lithium plutonium molybdenum oxide Li₂PuMo₂O₁₀ in P1̄, #2 / r2SCAN+U / O 2p orbital occupancy per atom: 4.6 / centroid of the occupied O 2p PDOS (E_VBM = 0): -2.00 eV
Ni2PtAu in P4/mmm / r2SCAN / CIELAB lightness L*: 85 / colour parameter a*: 0.00 / CIELAB b*: 7 / CIE 1976 a,b chroma: 7
intermetallic Y₄RuAl in C2/c, #15 / r2SCAN / product of resistivity and electron mean free path along the least favourable axis: 35.1 ×10⁻¹⁶ Ω m²
uranium plutonium oxide UPuO₅ in C2/c, #15 / r2SCAN+U / average U Bader charge: 3.08 e / average Pu Bader charge: 2.54 e / average O Bader charge: -1.12 e
MnGeO3 in Pmma / r2SCAN+U / B/G ratio: 2.50 / longitudinal sound velocity vL: 7.20 km s⁻¹ / sound velocity vT (shear mode): 3.68 km s⁻¹ / average acoustic velocity: 4.12 km s⁻¹ / Debye temp.: 564 K / minimum phonon thermal conductivity: 1.7 W m⁻¹ K⁻¹ [experimental value: MnGeO3 (ilmenite structure, R-3): longitudinal speed of sound = 6.96 km/s (polycrystal), transverse speed of sound = 3.61 km/s (polycrystal); MnGeO3 (orthopyroxene (enstatite type), Pbca): Debye temperature = 230 K (calorimetric, from heat capacity between 15.6 and 29 K)]
intermetallic MnFe₃ in Pm3̄n, #223 / r2SCAN / average volume of manganese atoms by Bader partitioning: 11.9 Å³ / average volume of iron atoms by Bader partitioning: 12.3 Å³
radium europium silver sulfide RaEuAgS₃ in C2/m, #12 / HSE06 / computed smallest direct gap: 0.20 eV
strontium calcium fluoride SrCa₂F₇ in C2/m, #12 / r2SCAN / shear modulus G: 27.6 GPa / E-modulus: 73.3 GPa / Poisson's ratio: 0.33 / ρ_calc: 3.40 g/cm^3 / inverse volume compressibility: 71.0 GPa / universal elastic anisotropy (AU): 1.3
Gd3ReO7 in Cmcm / r2SCAN / electron effective mass m*: 4.80 m_0
hafnium niobium iron silicide HfNbFeSi₂ in C2/m, #12 / r2SCAN / NN Fe–Si separation: 2.22 Å / NN Hf–Si separation: 2.66 Å / NN Nb–Si separation: 2.66 Å
sodium cobalt fluoride Na₅CoF₈ in Cmmm, #65 / HSE06 / computed smallest direct gap: 4.13 eV
intermetallic MgMo₄Rh₅ in P4/mmm, #123 / r2SCAN / CIELAB lightness L*: 85 / colour parameter a*: 0.00 / CIELAB b*: 1 / CIE 1976 a,b chroma: 1
rubidium copper zinc fluoride Rb₂CuZnF₆ in I4/mmm, #139 / r2SCAN / electron effective mass m*: 18.00 m_0
intermetallic TbAu₃Al₇ in R3̄c, #167 / r2SCAN / NN Au–Al separation: 2.57 Å / NN Tb–Au separation: 3.23 Å
ZnTa₂O₆ (zinc tantalate) in Imm2, #44 / r2SCAN shifted to the HSE06 gap / refractive index for 589 nm light polarised parallel to the a-axis: 2.25 / refractive index n along [010] at λ = 589 nm: 2.23 / nc(589 nm): 2.14
C₇H₁₆AgB₁₁N₄ in P1̄, #2 / r2SCAN+rVV10 / EFG Vzz (Ag): -12.5 ×10²¹ V/m² / (Vxx − Vyy)/Vzz at the Ag site: 0.50
silver indium tin sulfide AgIn₄SnS₈ in R3m, #160 / r2SCAN / occupied Sn 5s band center relative to the Fermi level: -7.31 eV / Sn 5p orbital occupancy per atom: 1.8 / S 3p orbital occupancy per atom: 4.7 / occupied S 3p band center relative to the Fermi level: -4.01 eV
intermetallic Gd₃Cu₄Sn₄ in Immm, #71 / r2SCAN / average volume of gadolinium atoms by Bader partitioning: 18.7 Å³ / average volume of copper atoms by Bader partitioning: 16.4 Å³ / average volume of tin atoms by Bader partitioning: 27.0 Å³
C₇H₁₃InO₂ in P1̄, #2 / r2SCAN+rVV10 / In 5s orbital occupancy per atom: 0.9 / centroid of the occupied In 5s PDOS (E_VBM = 0): -4.14 eV / In 5p orbital occupancy per atom: 1.0 / centroid of the occupied In 5p PDOS (E_VBM = 0): -3.76 eV / H 1s orbital occupancy per atom: 0.7 / centroid of the occupied H 1s PDOS (E_VBM = 0): -5.30 eV
Gd2W2O9 in P-1 / HSE06 / computed smallest direct gap: 4.48 eV / computed band gap with SOC: 4.45 eV
intermetallic Sc₄MgAg₅ in P4/mmm, #123 / r2SCAN / Re εr at 633 nm wavelength: -2.6 / imaginary part of the dielectric constant at a wavelength of 633 nm: 8.4
Sr2TmRuO6 in P21/c / r2SCAN / stiffness coefficient c11: 248 GPa / stiffness coefficient c12: 131 GPa / stiffness coefficient c13: 99.0 GPa / stiffness coefficient c22: 249 GPa / stiffness coefficient c23: 81.3 GPa / stiffness coefficient c33: 294 GPa
calcium titanium tantalum oxide Ca₂TiTaO₆ in P2₁/m, #11 / r2SCAN+U / net spin moment: 0.00 μB per atom
Nb₃OBr₇ in P3m1, #156 / HSE06 / computed band gap Eg: 1.54 eV
intermetallic La₄IrSn₃ in Pmm2, #25, Mössbauer signal from 193Ir nuclei / r2SCAN / Ir Mössbauer isomer shift with respect to iridium metal: 1.17 mm/s
SrAgSbSe₃ in P2₁/m, #11 / r2SCAN+rVV10 / energy separation between the two highest valence bands: 0.08 eV
Ce₄N₂Te₂S in C2/m, #12 / r2SCAN / EFG Vzz (N): -1.09 ×10²¹ V/m² / (Vxx − Vyy)/Vzz at the N site: 0.36 / magnitude of e²qQ/h at the N site: 0.540 MHz / highest nuclear quadrupole resonance frequency of nitrogen: 0.453 MHz / EFG Vzz (Te): 1.59 ×10²¹ V/m² / (Vxx − Vyy)/Vzz at the Te site: 0.63
Fe₂O(BO₃) in Pmc2₁, #26 / r2SCAN+U / energy above the ground-state hull: 15 meV/atom / ρ_calc: 4.49 g/cm^3
intermetallic Sr₃Pd₃Ga₂ in Cmcm, #63 / r2SCAN / unscreened intraband plasma energy: 3.02 eV / minimum principal-axis bare plasma energy ħω_p,min: 1.94 eV / lowest bulk plasmon energy: 10.98 eV / plasmonic FOM (−Re ε/Im ε) at 633 nm: 0.56 / opaque-surface solar absorptance α_sol: 38 % / VLT (10 nm film): 37 %
intermetallic PaPt₂Al in P6₃/mmc, #194 / r2SCAN / computed band gap with SOC: 0.00 eV
EuSi₂O₂N₂ in P1, #1 / r2SCAN / electron density-of-states effective mass: 0.37 m_0 / effective conduction band density of states (300 K): 5.6e+18 cm⁻³ / energy distance to the next-lowest conduction band with the same spin orientation: 0.49 eV / energy distance to the bottom of the conduction band of opposite spin: 0.43 eV / density-of-states mass md* for holes: 47 m_0 / effective density of states for holes at T = 300 K: 8.1e+21 cm⁻³
intermetallic SrCaZnIn in F4̄3m, #216 / r2SCAN / bulk modulus B0: 33 GPa